Calculated properties

When Na2S2O7 (P-1) is calculated with DFT (r2SCAN), the bulk modulus B is 32 GPa.
When CaBi<sub>2</sub>O<sub>4</sub> (#15) is calculated with DFT (r2SCAN), the density ρ is 7.01 g/cc, the energy relative to competing phases is -13 meV atom⁻¹ and the atomisation energy per atom is 4.45 eV/atom.
When a (1 1 -2) slab of MgRhSn<sub>2</sub> (#14) is calculated with DFT (r2SCAN), the work function is 4.04 eV.
We ran DFT (r2SCAN) on Ag<sub>3</sub>TaS<sub>4</sub> (#215) and found that its volume is 28.1 Å^3/atom.
When Zr<sub>3</sub>Mn<sub>3</sub>Sn<sub>2</sub>Si (#189) is calculated with DFT (r2SCAN), the magnetic moment per atom is 0.96 μ_B/atom.
When Ti<sub>4</sub>N<sub>5</sub> (#2) is calculated with DFT (r2SCAN), the rigidity modulus is 163 GPa and the modulus of elasticity is 397 GPa.
We ran DFT (r2SCAN) on Na<sub>6</sub>Mg<sub>2</sub>Al<sub>2</sub>HfSnO<sub>12</sub> (#5) and found that its bulk modulus B is 122 GPa.
When interstitial H in YHf2N3 (P-3m1) is calculated with DFT (r2SCAN), the binding energy of a single interstitial H atom is -0.88 eV, the change in cell volume induced by one extra hydrogen atom is 3.4 Å³ and the Δμ<sub>tot</sub> of the cell upon incorporation of a single H atom is 0.00 μB.